Computed values

| Crystal | Space group | System | Method | Remark | Result | observed |
|---|---|---|---|---|---|---|
| LaMnCo | Imma | - | PBE | - | density of states within about 0.2 eV of the Fermi energy 0.892 states/eV per atom; spin polarization near the Fermi level -8.32 %; maximum site-projected spin moment 2.722 μ_B | - |
| cubic gallium(III) arsenide | - | - | PBEsol0 | - | computed direct gap E$_g$,dir 1.348 eV | band gap 1.43 eV (zincblende) |
| InGa$_2$As$_3$ | I$\bar{4}$m2 | under biaxial strain of +1.6% in the (001) plane, other dimensions fixed | CHGNet 0.3.0 (machine-learned potential) | - | E$_{strain}$ 3.887 meV/atom; avg. in-plane stress (+ = tension) 1.449 GPa | - |
| AuIn$_4$ | I4/mmm | - | PBE | - | density of states within about 0.2 eV of the Fermi energy 0.411 states/eV per atom | - |
| Ti$_3$VO$_8$ | C2/m | - | PBEsol | - | E$_f$ -2.94 eV/atom | - |
| BiSbS3 | - | sheet, +0.8% biaxial strain in its plane | PBE | - | ⟨d$_{NN}$⟩ 2.762 Å; thickness d from the bottommost to the topmost atom 6.523 Å; shortest center-to-vertex distance in the Bi coordination polyhedron 2.743 Å; longest Bi–X distance (X = first-shell neighbor) 2.996 Å | - |
| Al$_3$As$_2$Sb | P3m1 | - | SCAN | - | cell volume per atom 24.9 Å³/atom | - |
| Sr$_4$Cd$_4$Pb$_3$Te$_3$ | Cm | - | PBE | - | E$_f$ -0.59 eV/atom | - |
| In$_2$PSb | P3m1 | +1% (0001) biaxial strain | SCAN | - | density of states within about 0.2 eV of the Fermi energy 0.035 states/eV per atom | - |
| BaSr2Ti2SnO9 | P3m1 | +3% biaxial strain in the (11-20) plane | PBE | - | ε$_{zz}$ (z normal to the (11$\bar{2}$0) plane) -1.562 % | - |
| In$_2$PAs | P$\bar{4}$m2 | - | PBEsol | - | cell volume per atom 26.6 Å³/atom | - |
| VPd$_2$Pb | Fm$\bar{3}$m | - | PBE | not the ground state | density 11.13 g/cm^3; ⟨d$_{NN}$⟩ 2.836 Å; lattice parameter a 6.550 Å; average of the 8 shortest interatomic distances from the Pd site 2.836 Å | - |